Simulation summary

According to r2SCAN, a Ga atom (bonded to 4 O; 3.14 Å from the defect) at interstitial H (charge -1; as H on metal; nearest metals In at 1.8 Å, Ga at 2.7 Å, Zn at 2.8 Å, Ga at 3.1 Å and In at 3.3 Å) in underdense amorphous InGaZnO4 of density 4.75 g/cm³ (remark: not checked against measurements; a learned potential made the glass; usually not the lowest form at this charge; without the cell's charged background, about 0.2 eV higher per unit of positive charge; with the core hole its sign may differ) has an initial-state Ga 1s core-level shift (CLS) from the mean Ga binding energy in the defect-free film of 0.21 eV and a ΔEB(Ga 1s, initial state) with respect to the same site in the defect-free cell of -0.17 eV.